ScFeC₂ in #129 was studied in r²SCAN, where its E_f equals -0.3 eV per atom.
BiGaF₆ in #148 was studied in r²SCAN, where its E_f equals -2.7 eV per atom.
TaRuTe₄ in #31 was studied in r2SCAN+rVV10, where its E_f equals -0.4 eV per atom.
A configurationally random alloy of Cr₀.₂₅Zn₀.₇₅O in #194 was studied in r²SCAN, where its E_f equals -1.6 eV per atom.
A configurationally random alloy of Ag₀.₃₇₅Cu₀.₆₂₅AlTe₂ in #122 was studied in r2SCAN+rVV10, where its E_f equals -0.4 eV per atom.
C₈H₆Br₂CdN₄ in #63 was studied in r2SCAN+rVV10, where its E_f equals 0.0 eV per atom.
Within r²SCAN, a configurationally random alloy of Al₀.₂₅₅Ga₀.₇₄₅As in #216 is found to have an E_f of -0.5 eV per atom.
A configurationally random alloy of Te₀.₃₇Zr₀.₆₃Se₂ in #164 was studied in r2SCAN+rVV10, where its E_f equals -1.0 eV per atom.